At the vdW-DF-cx level, HgF2 (P4/nmm) shows a net magnetic moment of 0.00 μB/atom.
According to r2SCAN+rVV10, CuCdCl$_{4}$·4H$_{2}$O (P$\bar{1}$, No. 2) (remark: the magnetic order is undecided) has a net magnetic moment of 0.00 μB/atom.
At the DFT (PBE) level, α-LiIO$_{3}$ shows a net magnetic moment of 0.00 μB/atom.
At the DFT (PBE) level, BaCu$_{2}$SiSe$_{4}$ (Ama2, No. 40) shows a net magnetic moment of 0.00 μB/atom.
At the r2SCAN meta-GGA level, CsKTlGa$_{2}$ (I4/mmm, No. 139) shows a net magnetic moment of 0.00 μB/atom.
According to DFT (PBE), Ce$_{3}$TiP$_{5}$ (P6$_{3}$/mcm, No. 193) has a net magnetic moment of 0.17 μB/atom.
According to DFT (PBE), LiTa$_{3}$B$_{6}$ (P$\bar{1}$, No. 2) has a net magnetic moment of 0.00 μB/atom.
According to DFT (PBE), TiNb$_{2}$Sn (P4$_{2}$/mmc, No. 131) has a net magnetic moment of 0.07 μB/atom.
At the r2SCAN meta-GGA level, Na$_{2}$In$_{3}$Pb (R$\bar{3}$m, No. 166) shows a net magnetic moment of 0.00 μB/atom.
According to r2SCAN meta-GGA, Li2IrIn (F-43m) has a net magnetic moment of 0.00 μB/atom.
At the r2SCAN meta-GGA level, Mn$_{4}$FeNi$_{5}$ (P4/m, No. 83) shows a net magnetic moment of 2.30 μB/atom.
According to DFT (PBE), K2S3 (Cmc21) has a net magnetic moment of 0.00 μB/atom.